r²SCAN+rVV10 predicts that cobalt substituting for carbon (Co_C) in SiC₂N₄ (space group Pn-3m, No. 224) (on 1 of 16 sublattice sites) has a net spin moment of the cell of 1 μB and a largest spin moment on one atom of 0.873 μB. r²SCAN gives the (010) face of Mg₃Pd₃Ga₂ (space group Cmcm, No. 63) (d_slab = 9.9 Å) a mean distance to the nearest neighbour of 2.601 Å, a distance between the film's outermost nuclei of 8.579 Å and a shortest distance between two atoms of 2.464 Å. SevenNet-0 (machine-learned potential) predicts that SrMg₂PtGa (space group I4mm, No. 107) has a lowest optical phonon at the zone centre (negative if imaginary) of 58.36 cm⁻¹. HSE06 gives ε-Fe₅Al₈ (remark: doubtful: it includes the strain energy of another functional's geometry) a formation energy of -0.08 eV/atom. PBEsol+DMFT gives the (001) face of SrMnZrN₃ (space group P2₁/m, No. 11) (d_slab = 14.6 Å) a calculated band gap of 0.00 eV. mBEEF gives the (101) face of TiNb₂Ga₄ (space group I4/mmm, No. 139) (d_slab = 12.6 Å) (remark: doubtful: it includes the strain energy of another functional's geometry) a surface energy of 1.66 J/m2. optB86b-vdW gives Sc2Ag2C (space group R-3m) a density of states within about 0.2 eV of the Fermi level of 0.465 states/eV per atom. HSE06 predicts that KLuO2 (space group P63/mmc) has a calculated smallest direct gap of 5.335 eV. BEEF-vdW gives aluminum substituting for gallium (Al_Ga) in YCoGa (space group P31m, No. 157) (on 1 of 9 sublattice sites) (remark: doubtful: the cells may differ in a second way, such as a distortion that only some of them made, so their differences needn't come from the stated change) a density of states within about 0.4 eV of the Fermi level of 0.803 states/eV per atom. HSE06 predicts that a neutral gold antisite on the palladium site (Au_Pd) (4-fold site) in La₂Pd₃AuP₄ (space group P-4m2, No. 115) (vs. pure elements, 40 atoms/cell) (remark: doubtful: it includes the strain energy of another functional's geometry) has a formation energy of 1.12 eV. WC gives HfIrGa₅ (space group P4/mmm, No. 123) a density of states within about 0.4 eV of the Fermi level of 0.364 states/eV per atom. TASK predicts that BeCd₂SeTe₂ (space group Imm2, No. 44) has a hole mass (harmonic mean over directions) of 0.316 m_e. PBEsol gives the (100) surface of tetragonal CsAuBr3 perovskite (space group I4/mmm) (11.5 Å film) an ionization potential of 6.15 eV. LDA gives the (11-20) face of ordered MnAs₀.₅Sb₀.₅ (space group P-6m2, No. 187) (d_slab = 7.5 Å) a calculated band gap of 0.00 eV. vdW-DF3-opt1 gives lead substituting for arsenic (Pb_As) (9-fold site) in YRu₆As₄ (space group P-6m2, No. 187) (on 1 of 12 sublattice sites) a substitution energy of 3.37 eV. rVV10 gives the neutral platinum self-interstitial (Ptᵢ) in ZrPt₅As (space group P4/mmm, No. 123) (28-atom supercell) a density of states within about 0.4 eV of the Fermi level of 0.420 states/eV per atom.